First-principles data

- W6Si3C2N (P2), +0.5% biaxial strain in the (001) plane: HSE density of states within about 0.4 eV of the Fermi energy 0.335 states/eV per atom, strain energy E_s 0.904 meV per atom, half-trace of the in-plane stress tensor (compression negative) 2.304 GPa
- intermetallic Ni₂Cu₄Al (R3m): EAM (force field) arithmetic mean of the Voigt and Reuss shear moduli 38.70 GPa, modulus of elasticity (Hill average) 102.6 GPa, elastic constant C11 170.8 GPa, elastic constant C12 71.89 GPa, elastic constant C13 51.62 GPa, elastic constant C33 191.0 GPa
- intermetallic SrLi₂Cu (Cmcm): r²SCAN average volume per atom 24.4 Å^3/atom
- NaAgRuCl₆ (sodium silver ruthenium chloride) (P312): r²SCAN average volume per atom 24.2 Å^3/atom